DFT results

According to DD-r2SCAN, a C–C defect pair (C_{N}–C_{N}) in wurtzite AlN in P6_3mc, #186 (in its lowest form at each charge) (remark: not checked against measurements) has a defect relaxation volume for q = 0 of 5.5 Å3, a formation energy sensitivity to equibiaxial tensile strain in the (001) plane for the defect with charge 0, ∂E_form/∂ε of -251 meV/%, a minimum ∂E_form/∂ε over orientations, uniaxial tension along [100] with lateral relaxation, charge state 0 of -106 meV/% and a rate of change of the formation energy with uniaxial-stress tensile strain along [100], q = 0, highest value over orientations of -81 meV/%.
According to PBEsol, Ru in Fm-3m, #225 (in shear on (111) along [1-10], other stresses relaxed) (remark: past the first instability in r2SCAN) has a true shear stress at a shear strain of 10.5% of 17.1 GPa, a true shear stress at a shear strain of 14% of 22.0 GPa, a true shear stress at a shear strain of 17.5% of 25.6 GPa, a true shear stress at a shear strain of 21% of 27.4 GPa and a true shear stress at a shear strain of 24.5% of 26.4 GPa.
At the transition-state theory on rev-vdW-DF2//r2SCAN+rVV10 level, the reaction O-SiHCl2* + N2O → O-SiCl2(OH)* + N2 (oxidant's insertion; following O-H* + SiHCl3 → O-SiHCl2* + HCl; the grafted Si is bonded to one O of the surface) on α-cristobalite SiO2(101) slab with 4.9 single Si–OH groups per square nanometer of surface (1.63 nm² cell) (remark: not checked against measurements) shows a log10 of the gas-surface reaction rate per available site (s⁻¹) at a reactant partial pressure of 1 Torr and 100 °C of -19.1, a log10 of the gas-surface reaction rate per available site (s⁻¹) at a reactant partial pressure of 1 Torr and 200 °C of -14.4, a log10 of the gas-surface reaction rate per available site (s⁻¹) at a reactant partial pressure of 1 Torr and 300 °C of -11.3, a log10 of the gas-surface reaction rate per available site (s⁻¹) at a reactant partial pressure of 1 Torr and 400 °C of -9.0, a log10 of the rate constant (s⁻¹) for reaction from the adsorbed state at 100 °C of -12.3 and a log10 of the rate constant (s⁻¹) for reaction from the adsorbed state at 200 °C of -7.1.
According to LAK on r2SCAN geometries, a Zn atom (bonded to 5 O; 3.73 Å from the defect) at an O vacancy (charge +2; the missing O was bonded to 1 In, 1 Ga and 1 Zn; nearest metals Ga at 2.4 Å, Zn at 2.6 Å, In at 2.6 Å, Ga at 2.8 Å and Ga at 2.9 Å) in amorphous oxide with a metal composition of In:Ga:Zn = 1:4:1 (remark: such values missed their lab check; a learned potential made the glass) has a ⁶⁷Zn quadrupolar coupling constant C_Q of -22.7 MHz.
According to LAK on r2SCAN geometries, an O atom (bonded to 1 In and 3 Zn; 3.14 Å from the defect) at an O vacancy (charge 0; the missing O was bonded to 3 In and 1 Zn; nearest metals Zn at 1.6 Å, In at 2.0 Å, In at 2.0 Å, In at 2.9 Å and In at 3.1 Å) in non-crystalline In-Zn oxide of metal composition In:Zn = 1:1 (remark: such values missed their lab check; a learned potential made the glass) has a C_Q (e²qQ/h) of ¹⁷O of -1.36 MHz.
According to rev-vdW-DF2, Co(Me-amd)2 adsorbed on Si-terminated CoSi2(111) precovered with 6.1 I per nm² (1.49 nm² cell, Me-amd: N,N'-dimethylacetamidinate) (remark: this method missed its lab check on clean surfaces; an adsorbed state may be short-lived; the search may have missed a lower arrangement of the layer; it binds differently on the clean surface) has a change in adsorption energy relative to the clean surface (positive = weaker binding) of 2.95 eV.
According to harmonic transition-state theory on RPBE//rev-vdW-DF2, the reaction Ir(C2H4)(Cp)* → Ir(C2H4)* + (Cp)* on Ir(100) (remark: an adsorbate's ring lies on the surface, and has nearly left its metal) has a base-10 logarithm of the forward reaction rate constant in s⁻¹ at 200 °C of 7.1, a base-10 logarithm of the forward reaction rate constant in s⁻¹ at 300 °C of 8.1 and a base-10 logarithm of the forward reaction rate constant in s⁻¹ at 400 °C of 8.9.
According to HISS, interstitial H near the interface of SiO2 on relaxed Si0.25Ge0.75(001) (5.7 Å into the amorphous SiO2 from interface 2, bonded to 1 O at charge +1, bonded to 1 Si at charge -1, Fermi level at the VBM of Si0.25Ge0.75, against H2 molecules) (remark: one site in one model; its depth differs with its charge; not checked against measurements) has a defect formation energy in charge state -1 of 2.16 eV.
According to rev-vdW-DF2, the reaction CH2CHCH2* + O* → CH2CHCH* + OH* on Rh(100) has a C-H bond length in the transition state (breaking bond) of 1.43 Å, a forming H-O bond distance at the TS of 1.18 Å, a magnitude of the TS imaginary frequency with the slab atoms held fixed of 1237 cm^-1, a total net Bader charge of the adsorbed species in the TS geometry of -0.83 e and a ZPE correction to Ea,fwd of -0.18 eV.
At the r2SCAN with a full core hole level, an O atom (neighbours Ga at 1.85 Å (which has 4 O), Ga at 1.86 Å (4 O), Zn at 2.03 Å (4 O); 3.43 Å from the defect) at an O vacancy (charge 0; the missing O was bonded to 1 In, 1 Ga and 1 Zn; nearest metals In at 1.3 Å, Ga at 1.7 Å, Zn at 3.2 Å, In at 3.4 Å and Zn at 3.5 Å) in amorphous In-Ga-Zn oxide (In:Ga:Zn = 1:2:1) (remark: such values missed their lab check; a learned potential made the glass; includes a lasting rearrangement of the glass) shows an O K-edge absorption onset shift relative to the same atom without the defect of -0.06 eV and an O K-edge absorption centroid shift relative to the same atom without the defect of 0.11 eV.
At the r2SCAN+rVV10 on r2SCAN geometries level, cleavage through a sheet of S on Cu sites in the (111) plane of Cu in Fm-3m (18.09 S per nm² or 1 per primitive cell of the plane, neutral cell, cut between atomic planes 2.06 Å apart) (remark: not checked against measurements) shows a change in rigid work of separation per S atom relative to the pure crystal of -0.69 eV, a σ_max of the rigid traction–separation curve (estimated at the r²SCAN peak position) of 11.3 GPa and a relative change in cohesive strength vs. the pure crystal (estimated at the r2SCAN peak-stress separation) of -53.0 %.
According to r2SCAN, Rh on the Zr site in ZrSiO4 in I4_1/amd, #141 (remark: this charge state isn't settled) has a nearest-neighbour Rh–O distance, charge state -2 of 2.21 Å and a Rh dopant offset from the lattice site at q = -2 of 0.15 Å.